When CaMoO3 (space group Cmcm) ((001) in-plane biaxial strain of -4.5%, no out-of-plane cell relaxation) is calculated with DFT (PBEsol), the nearest-neighbor distance averaged over all atoms is 2.036 Å, the shortest Ca–X distance (X in the first shell) is 2.284 Å and the maximum first-shell bond length around calcium is 2.470 Å.